First-principles data

IBr3 (space group P-1) (at 1 GPa) was studied in DD-RSH-CAM, where its theoretical smallest direct gap equals 2.481 eV.